When Al2PtTa (space group Pmc2_1, no. 26) is calculated with PBEsol, the formation energy per atom is -0.46 eV/atom.
When a (010) film of ZrSi (about 10 Å thick, with Pt for the outermost Zr) is calculated with PBE, the DOS within ~0.2 eV of E_F is 0.476 states/eV per atom.